DFT results

| formula | space group | functional | remark | formation energy referenced to the P63/mmc phases of Cs₃CuO and Cs₃CuS [meV/atom] |
|---|---|---|---|---|
| Cs₆Cu₂SO | P-3m1, No. 164 | PBEsol | doubtful: the cell and its end members may not have kept one structure | -6.293 |